Simulation summary

1. Al2Ni8P (Immm), +1.2% uniaxial strain along [100]: DFT (r2SCAN) a-axis length 4.048 Å, b 5.069 Å, c 12.07 Å, ρ_calc 7.432 g/cm³, average distance from each atom to its closest neighbor 2.290 Å, shortest P–neighbor distance in the first coordination shell 2.119 Å
2. TiNi2Si6 (P-3m1), -1% biaxial strain in the (0001) plane: DFT (r2SCAN) a-axis length 3.658 Å, c 10.76 Å, ρ_calc 4.444 g/cm³, average distance from each atom to its closest neighbor 2.336 Å, shortest Ti–neighbor distance in the first coordination shell 2.587 Å, longest Ti bond length in the first coordination shell 2.742 Å
3. Si (C2/m): hybrid DFT (HSE06) a-axis length 13.84 Å, b 3.843 Å, c 6.330 Å, ρ_calc 2.232 g/cm³, average distance from each atom to its closest neighbor 2.337 Å, conventional-cell β 96.86 degrees [observed: Si (α): density 2.33 g/cm³ (298 K)]
4. MnFe2Co4Pt2 (P3m1), +2% biaxial strain in the (0001) plane: DFT (PBEsol) a-axis length 2.669 Å, c 18.06 Å, ρ_calc 11.81 g/cm³, average distance from each atom to its closest neighbor 2.470 Å, shortest Fe–neighbor distance in the first coordination shell 2.401 Å, longest Fe bond length in the first coordination shell 2.669 Å
5. beta-quartz O2Si, -2.4% uniaxial strain along [0001]: hybrid DFT (HSE06) a-axis length 5.113 Å, c 5.409 Å, ρ_calc 2.444 g/cm³, average distance from each atom to its closest neighbor 1.606 Å, shortest Si–neighbor distance in the first coordination shell 1.606 Å, longest Si bond length in the first coordination shell 1.606 Å [observed: unstrained O2Si (β-quartz, P6222): a = 4.999, c = 5.459 Å, density 2.53 g/cm³]
6. ScTaS4 (P2/m): HSE06+D3 a-axis length 5.912 Å, b 3.531 Å, c 6.198 Å, ρ_calc 4.545 g/cm³, average distance from each atom to its closest neighbor 2.450 Å, conventional-cell β 90.06 degrees
7. Si2C3 (C2/m), +2% uniaxial strain along [100]: DFT (r2SCAN) a-axis length 16.00 Å, b 3.014 Å, c 4.361 Å, ρ_calc 3.031 g/cm³, average distance from each atom to its closest neighbor 1.728 Å, shortest C–neighbor distance in the first coordination shell 1.603 Å
8. Ca2Ga3LaPdPt2 (Amm2), at 3 GPa: DFT (r2SCAN) a-axis length 4.096 Å, b 12.33 Å, c 7.066 Å, ρ_calc 8.607 g/cm³, average distance from each atom to its closest neighbor 2.749 Å
9. CmPt2 (Fd-3m), at 12 GPa: DFT (PBEsol) a-axis length 7.484 Å, ρ_calc 20.19 g/cm³, average distance from each atom to its closest neighbor 2.798 Å, minimum first-shell distance around Cm 3.103 Å, maximum distance from Cm to its first-shell neighbors 3.241 Å, ΔV/V0 -5.587 %
10. Cu2Te (Cmcm), -1% biaxial strain in the (010) plane: r2SCAN+D3(BJ) a-axis length 4.032 Å, b 14.34 Å, c 3.922 Å, ρ_calc 7.461 g/cm³, average distance from each atom to its closest neighbor 2.500 Å, shortest Te–neighbor distance in the first coordination shell 2.540 Å [observed: unstrained Cu2Te (hexagonal, P6/mmm): density 7.27 g/cm³]
11. CoAg (R-3m), spins alternating (0001) planes: DFT (PBEsol) a-axis length 2.673 Å, c 13.32 Å, ρ_calc 10.08 g/cm³, average distance from each atom to its closest neighbor 2.673 Å
12. SeTeZr (P2_1/m), at 8 GPa: r2SCAN+D3(BJ) a-axis length 6.035 Å, b 3.708 Å, c 6.447 Å, ρ_calc 6.854 g/cm³, average distance from each atom to its closest neighbor 2.700 Å, shortest Te–neighbor distance in the first coordination shell 2.826 Å
13. Hf3O8Zr (I-42m), +2% biaxial strain in the (001) plane: DFT (r2SCAN) a-axis length 5.168 Å, c 10.34 Å, ρ_calc 9.078 g/cm³, average distance from each atom to its closest neighbor 2.080 Å, shortest Zr–neighbor distance in the first coordination shell 2.094 Å, longest Zr bond length in the first coordination shell 2.094 Å
14. AuRhSb2Ta12 (Pmm2), +1.6% biaxial strain in the (001) plane: DFT (r2SCAN) a-axis length 5.310 Å, b 5.311 Å, c 10.36 Å, ρ_calc 15.43 g/cm³, average distance from each atom to its closest neighbor 2.678 Å, shortest Ta–neighbor distance in the first coordination shell 2.484 Å
15. CrPt7 (I4/mmm), -1.5% uniaxial strain along [001]: DFT (r2SCAN) a-axis length 3.941 Å, c 15.48 Å, ρ_calc 19.58 g/cm³, average distance from each atom to its closest neighbor 2.734 Å, shortest Cr–neighbor distance in the first coordination shell 2.719 Å, longest Cr bond length in the first coordination shell 2.787 Å
16. Cr2S6Ti (C2/m), +1.5% uniaxial strain along [010]: rVV10 a-axis length 12.36 Å, b 3.448 Å, c 8.051 Å, ρ_calc 3.461 g/cm³, average distance from each atom to its closest neighbor 2.373 Å, shortest S–neighbor distance in the first coordination shell 2.356 Å